First-principles data

## VCeO4Cl (space group C2/m, No. 12)
r2SCAN results
ΔEf: -2.88 eV/atom

## CsMnIn2Cl5 (space group I4/mcm)
r²SCAN+U+rVV10 results
ΔEf: -1.47 eV/atom

## Cu12Al3Si (copper aluminum silicide) (space group P4/mmm, No. 123)
r2SCAN results
ΔEf: -0.15 eV/atom

## Y6CP2Te3 (space group C2/m)
r2SCAN results
ΔEf: -1.56 eV/atom

## gamma-eucryptite (AlLiSiO4) (space group Pc, No. 7)
r2SCAN results
ΔEf: -3.01 eV/atom
experiment: AlLiSiO4 (β-eucryptite): formation enthalpy -2115 kJ/mol (298 K)

## K2Na2Eu4Ta2O13 (space group C2/c)
r2SCAN results
ΔEf: -2.89 eV/atom

## RbBa2Mn2F11 (rubidium barium manganese fluoride) (space group I4/mmm, No. 139)
r²SCAN+U results
ΔEf: -3.39 eV/atom

## Ag3Zn2 (space group C2/c)
r2SCAN results
ΔEf: -0.03 eV/atom

## CoLiP2O7 (space group P21, No. 4)
r²SCAN+U results
ΔEf: -2.22 eV/atom

## Tl2ThBr4Cl2 (space group C2/m)
r²SCAN+rVV10 results
ΔEf: -1.66 eV/atom

## RuFeLaSrO6 (space group Pc, No. 7)
r²SCAN+U results
ΔEf: -2.49 eV/atom

## RbKTl2Pb2 intermetallic (space group P4mm, No. 99)
r2SCAN results
ΔEf: -0.24 eV/atom

## MgCu6Si2 (space group P4/mmm)
r2SCAN results
ΔEf: -0.03 eV/atom

## TlRhUS3 (thallium rhodium uranium sulfide) (space group Cmcm, No. 63)
r2SCAN results
ΔEf: -1.10 eV/atom

## LaZn3N3 (lanthanum zinc nitride) (space group P63/mmc, No. 194)
r2SCAN results
ΔEf: -0.47 eV/atom

## LaHg2Cd (space group Fm-3m)
r2SCAN results
ΔEf: -0.51 eV/atom

## Ca8Al3 intermetallic (space group P-1, No. 2)
r2SCAN results
ΔEf: -0.18 eV/atom

## YScAu2 (space group Amm2)
r2SCAN results
ΔEf: -0.88 eV/atom

## Tl4TeO5 (space group P-1, No. 2)
r2SCAN results
ΔEf: -0.92 eV/atom

## Zr3Co8Zn intermetallic (space group R3m, No. 160)
r2SCAN results
ΔEf: -0.20 eV/atom

## Li2ZnHfO4 (lithium zinc hafnium oxide) (space group I-4m2, No. 119)
r2SCAN results
ΔEf: -2.62 eV/atom

## La2GeB2O8 (space group Pbcn)
r2SCAN results
ΔEf: -2.99 eV/atom

## GeSbTe (space group Pnna)
r²SCAN+rVV10 results
ΔEf: -0.01 eV/atom

## LaAuSi3 (space group P2/m)
r2SCAN results
ΔEf: -0.50 eV/atom